DFT results

At the HSE06-D3(BJ)//r2SCAN+rVV10 level, the reaction [C2H3O2]* + Zr(NMe2)4 → NMe2* + [C2H3O2]Zr(NMe2)3 (Zr(NMe2)4 = tetrakis(dimethylamido)zirconium) at a full inhibitor layer of acetic acid (bound by AcOH + OH* → C2H3O2* + H2O; 3.4 per nm²), less one molecule per cell, on OH-terminated amorphous SiO2 (4.1 OH nm⁻²) (supercell area of 1.45 nm²) (remark: not checked against measurements; an unconfirmed saddle; one patch of a glass that a learned potential made; the slab has a lower form) shows a ΔE_TS (vs. separated reactants) of -0.56 eV and a surface reaction barrier starting from the adsorbed state of 0.35 eV.